First-principles data

MnF4 (space group I41md), element: Li by r2SCANh => interstitial lithium storage capacity 100 mAh/g
Cu2(AsO4)Cl (space group P21/m) by derived from the filling of voids (a learned potential's choice of filling) => interstitial lithium storage capacity 44 mAh/g
SrNiTeO6 (space group R3), element: Li by derived from the filling of voids (a learned potential's choice of filling) => interstitial lithium storage capacity 71 mAh/g
FeV2O6 (space group C2/c) by r2SCAN+U => interstitial lithium storage capacity 103 mAh/g, average Li insertion potential 2.75 V